DFT results

Within r²SCAN, LiV<sub>2</sub>Cr<sub>2</sub>Co<sub>2</sub>B<sub>12</sub> (Immm) is found to have a formation energy of -0.47 eV per atom.
Within r2SCAN+rVV10, NbVS<sub>4</sub> (Pbcm) is found to have a formation energy of -1.13 eV per atom.
Cu2OF2 (Fddd) was studied in r2SCAN+U+rVV10, where its formation energy equals -1.36 eV per atom.
Within r2SCAN+rVV10, MoS (P6<sub>3</sub>/m) is found to have a formation energy of -0.59 eV per atom.
Within r2SCAN+rVV10, La<sub>2</sub>Pu<sub>3</sub> (I4/mmm) is found to have a formation energy of 0.02 eV per atom.
Within r²SCAN, Mg3VNiCu (F-43m) is found to have a formation energy of -0.05 eV per atom.
Within r²SCAN, MgTaO<sub>3</sub> (P-1) (spin polarisation off) is found to have a formation energy of -2.88 eV per atom.
Within r²SCAN, LiAlB<sub>4</sub>C<sub>4</sub> (Cmce) is found to have a formation energy of -0.18 eV per atom.